First-principles data

Ca₃PuHf₂N₆ (space group C2/m) by DFT-r2SCAN -> volume per atom 13.7 Å³ per atom
Cs₂PdPt₃O₆ (space group R-3m) by DFT-r2SCAN -> 5p orbital population per Cs atom (occupied states) 5.9, centre of gravity of the occupied Cs 5p states with respect to the top of the valence band -9.45 eV, 4d orbital population per Pd atom (occupied states) 8.0, centre of gravity of the occupied Pd 4d states with respect to the top of the valence band -4.71 eV, 5d orbital population per Pt atom (occupied states) 8.3, centre of gravity of the occupied Pt 5d states with respect to the top of the valence band -2.74 eV
Mn₃Ni₁₂Ga (space group P4/mmm) by DFT-r2SCAN -> electric field gradient Vzz at Ga 0.04 ×10²¹ V/m², EFG asymmetry parameter η at the Ga site 0.00, unsigned quadrupole coupling constant (QCC) of Ga 0.180 MHz, Ga NQR frequency ν_NQR (highest line) 0.090 MHz
LiSr₃OsO₆ (space group R-3c) by r2SCAN shifted to the HSE06 gap -> photon energy hν at the 1 per micron onset of direct absorption 2.76 eV, theoretical offset of the absorption onset above the band gap 0.00 eV, photon energy hν at the 10 per micron onset of direct absorption 2.91 eV, direct optical absorption coefficient α at λ = 589 nm 0.00 per μm, ideal solar cell efficiency η (thickness L = 0.5 μm, direct absorption) 5.7 %
Sr₆AlSi₂ (space group C2/m) by DFT-r2SCAN -> total magnetic moment per atom 0.05 Bohr magnetons per atom
LaCoSi₃ (space group I4mm) by DFT-r2SCAN -> bulk modulus B0 120 GPa
Hf₂ZrNbO (space group P4/mmm) by DFT-r2SCAN -> electric field gradient Vzz at O 0.01 ×10²¹ V/m²
Sc₂Ni₆Al (space group P-3m1) by DFT-r2SCAN -> theoretical E_gap 0.00 eV
NbPd9Sn2 (space group P4/mmm) by DFT-r2SCAN -> resistivity × MFP, worst axis 48.4 ×10⁻¹⁶ Ω m²
NaSr₃OsO₆ (space group R-3c) by DFT-r2SCAN -> maximum integrated spin magnetization within an atomic sphere 1.35 μ_B, avg. spin splitting (VBM − 1 eV to VBM) 0.005 eV, avg. spin splitting (CBM to CBM + 1 eV) 0.009 eV, energy difference E_non-AM − EAM between the most stable non-altermagnetic and altermagnetic orders 11 meV per magnetic atom
MgNi₃B (space group Pm-3m) by DFT-r2SCAN -> 3d orbital population per Ni atom (occupied states) 8.9, band center ε_3d − EF of occupied Ni states -2.24 eV, 2p orbital population per B atom (occupied states) 3.0, band center ε_2p − EF of occupied B states -4.79 eV
YbPdGe (space group Imm2) by DFT-r2SCAN -> N(EF) 1.23 per eV per atom